Formula & Case & Theory & Remark & out-of-plane strain at the film center relative to bulk with the same in-plane lattice parameters [%] & Mean out-of-plane polar cation–anion off-centring in the bulk material [Å] \\
\hline
VN(001)/P4mm-BaTiO₃(001)/VN(001) capacitor under short-circuit boundary conditions & 16 cation planes thick, ending in TiO2 below and BaO above, rock-salt VN strained to fit the film, abrupt single-domain model, polarized away from the top interface & r2SCAN+rVV10 & not checked against measurements & 0.1 & 0.14 \\